Computed values

## bare TiN(100), ordered monolayer of the sulfonic acid C6H6O3S (R-SO3H → RSO3* + ½ H2, R = phenyl), 3.74 molecules per nm², 1 per cell
rev-vdW-DF2 results
remark: this kind of calculation missed its lab check
film thickness from the topmost atom of the uncoated substrate to the topmost atom of the monolayer, ignoring hydrogen: 6.3 Å